DFT results

Fe7Co2 (P-3m1) was studied in optPBE-vdW, where its magnetic moment equals 2.33 μ_B/atom.

Within LC-ωPBE, C14H12CoN2O10 (P-1) (at a pressure of 4 GPa) is found to have a magnetic moment of 0.08 μ_B/atom.

Within DFT-PBEsol, CaNi5 (P6/mmm) (on the lattice of GdNi5) is found to have a magnetic moment of 0.35 μ_B/atom.

Co4Cu3 (I4/mmm) was studied in DFT (LDA), where its magnetic moment equals 0.83 μ_B/atom.

Within DFT-PBEsol, FeCo2Ir2ZnGa2 (P-4m2) is found to have a magnetic moment of 0.58 μ_B/atom.

SrVFeP2 (I-4m2) was studied in DFT-HSE06 (remark: doubtful), where its magnetic moment equals 0.20 μ_B/atom.

VBiO3 (Pnma) was studied in PBE+U, where its magnetic moment equals 0.40 μ_B/atom.

AgMnSnSe4 (Imma) was studied in WC, where its magnetic moment equals 0.36 μ_B/atom.